| Formula | Symmetry | Theory | Result | experimental value |
|---|---|---|---|---|
| orthorhombic SrCaMn2O6 | Pmn21 | r2SCAN | density ρ 5.22 g/cm^3; signed distance to the hull of all other phases (positive above) 37 meV atom⁻¹; E_coh 5.33 eV/atom | - |
| trigonal AgAlS2 | P3m1 | r2SCAN | density ρ 4.50 g/cm^3; signed distance to the hull of all other phases (positive above) 74 meV atom⁻¹; E_coh 3.93 eV/atom | AgAlS2 (chalcopyrite, I-42d): density = 3.94 g/cm³ |
| tetragonal CsFe2P2 | I4/mmm | r2SCAN | maximum on-site magnetic moment 2.50 μ_B; saturation magnetization 0.00 T; modulus of the electron spin polarization P(EF) 0.0 % | - |
| hexagonal LaF3 | P63/m | PBE0 | theoretical minimum vertical gap between the valence and conduction bands 10.56 eV; density ρ 4.89 g/cm^3 | LaF3 (P-3c1): band gap = 9.7 eV, density = 5.936 g/cm³ |
| MnV2O5 | Cmcm | r²SCAN+U | density ρ 3.73 g/cm^3; signed distance to the hull of all other phases (positive above) 15 meV atom⁻¹ | - |
| tetragonal Sr2FeRuO6 | P4/mbm | r2SCAN | V/N 11.9 Å³ per atom | - |
| cubic BaNiH3 | Pm-3m | r2SCAN | formation energy -0.36 eV/atom | - |
| KFeO2 | Pna21 | PBE | theoretical minimum vertical gap between the valence and conduction bands 1.73 eV | - |